Calculated properties

ScPb2TaO6 (space group Pmm2), -2% [001] uniaxial strain | DFT-PBE | longest Sc–neighbour distance in the first coordination sphere: 2.192 Å | average transverse strain: 0.492 %
scandium tantalate (ScTaO4) (space group P-1), +0.5% [100] uniaxial strain | DFT-PBEsol | longest Sc–neighbour distance in the first coordination sphere: 2.226 Å | average transverse strain: -0.128 %
Sc5InN6 (space group Cmmm), -1% biaxial strain in the (001) plane | DFT-PBEsol | longest Sc–neighbour distance in the first coordination sphere: 2.263 Å | strain component in the direction normal to (001): 0.618 %
YScAlN3 (space group Imm2), ε_biax = -1% in the (010) plane | DFT-PBEsol | longest Sc–neighbour distance in the first coordination sphere: 2.339 Å | strain component in the direction normal to (010): 0.718 %
LuLa4Sc3Si4 (space group C2/m), -1% [001] uniaxial strain | DFT-PBEsol | longest Sc–neighbour distance in the first coordination sphere: 3.052 Å | average transverse strain: 0.190 %
Sc2InN3 (space group Immm), pressure: 6 GPa | DFT-PBE | longest Sc–neighbour distance in the first coordination sphere: 2.272 Å | ΔV/V: -3.003 %
YScSi2O7 (space group C2), ε_biax = +1.5% in the (001) plane | DFT-PBE | longest Sc–neighbour distance in the first coordination sphere: 2.159 Å | strain component in the direction normal to (001): -1.550 %
scandium(III) selenide (Sc2Se3) (space group Pnma), ε_biax = -1% in the (100) plane | DFT-r2SCAN | longest Sc–neighbour distance in the first coordination sphere: 2.866 Å | strain component in the direction normal to (100): 0.765 %
Sc2AlGaO6 (space group Cm), at 4 GPa | DFT-PBEsol | longest Sc–neighbour distance in the first coordination sphere: 2.213 Å | ΔV/V: -2.420 %
ScTaV2Re2 (space group Imm2) | DFT-PBEsol | longest Sc–neighbour distance in the first coordination sphere: 3.153 Å
Sc4TiN4P (space group Cm), ε_biax = -4.5% in the (100) plane | DFT-PBEsol | longest Sc–neighbour distance in the first coordination sphere: 2.440 Å | strain component in the direction normal to (100): 2.314 %
Sc2GaAlN4 (space group Imm2), +1% [010] uniaxial strain | DFT-PBEsol | longest Sc–neighbour distance in the first coordination sphere: 2.278 Å | average transverse strain: -0.250 %
Y3Sc2AlN6 (space group Cm), ε_biax = +1.6% in the (100) plane | DFT-r2SCAN | longest Sc–neighbour distance in the first coordination sphere: 2.374 Å | strain component in the direction normal to (100): -1.288 %
ordered Sc0.8In0.2N (space group Immm), ε_biax = -1.6% in the (010) plane | DFT-PBE | longest Sc–neighbour distance in the first coordination sphere: 2.300 Å | strain component in the direction normal to (010): 1.126 %
Sc5AlN6 (space group C2/m), +1% [100] uniaxial strain | DFT-PBE | longest Sc–neighbour distance in the first coordination sphere: 2.319 Å | average transverse strain: -0.211 %
ScNbGe2 (space group Pmn21), +0.75% biaxial strain in the (100) plane | DFT-PBE | longest Sc–neighbour distance in the first coordination sphere: 3.102 Å | strain component in the direction normal to (100): -0.647 %
ScAl2N3 (space group Cm), -1.2% [100] uniaxial strain | DFT-PBE | longest Sc–neighbour distance in the first coordination sphere: 2.138 Å | average transverse strain: 0.336 %